Calculations on Sr3Mn2O6 in R-3c with r2SCAN+U yield a mean electron mass of 6.40 m_e.